First-principles data

r²SCAN+DMFT at 600 K with a fixed double counting gives Fe2Lu3Si3 in Cmcm a visible light transmittance of a 10 nm metal film (DMFT) of 29 %, a paramagnetic gap from the DMFT optics calculation of 0.0 eV, a DMFT optical conductivity integrated up to 0.5 eV, normalized to the band-structure value of 104 %, an α_DMFT(λ = 5000 nm) of 15.1 per μm, a DMFT-calculated reflectivity R at λ = 5000 nm of 71 % and a DMFT solar absorptance of a flat surface of 48 %.
r²SCAN+DMFT at 600 K with a fixed double counting gives Al2Co3Mn in P4/mmm a visible light transmittance of a 10 nm metal film (DMFT) of 24 %, a paramagnetic gap from the DMFT optics calculation of 0.0 eV, a DMFT optical conductivity integrated up to 0.5 eV, normalized to the band-structure value of 67 %, an α_DMFT(λ = 5000 nm) of 22.0 per μm, a DMFT-calculated reflectivity R at λ = 5000 nm of 80 % and a DMFT solar absorptance of a flat surface of 42 %.
r²SCAN+DMFT at 600 K with no U on the anions and a fixed double counting predicts that FeCoP2 in P21/m has a visible light transmittance of a 10 nm metal film (DMFT) of 28 %, a paramagnetic gap from the DMFT optics calculation of 0.0 eV, a DMFT optical conductivity integrated up to 0.5 eV, normalized to the band-structure value of 92 %, an α_DMFT(λ = 5000 nm) of 25.0 per μm, a DMFT-calculated reflectivity R at λ = 5000 nm of 87 % and a DMFT solar absorptance of a flat surface of 52 %.